With SevenNet-0 (machine-learned potential), we obtain for tetragonal AlP (P4_2/mnm) (biaxial ε∥ = +1%, (100) plane) an energy relative to the unstrained cell of 1.248 meV/atom and a mean in-plane stress, positive in tension of 0.996 GPa.
Calculations on monoclinic MoTeS4 (P2/m) (+3% equibiaxial strain in (100), other strain components zero) with hybrid DFT (HSE06) yield a net moment of 0.33 μB/atom.
Calculations on trigonal Sc3Zn2Ge (P-3m1) with DFT (PBEsol) yield an energy of formation of -0.55 eV/atom.
Calculations on hexagonal TaNb5N6 (P-6) with DFT (PBEsol) yield an energy of formation of -1.33 eV/atom.